Calculated properties

formula	symmetry	system	method	remark	substitution energy [eV]
Ga2Al3N3P2	R3m	S substituting for P (next to 1 Al and 3 Ga), 1 in 8	DFT-LDA	doubtful: it includes the strain energy of another functional's geometry	-1.05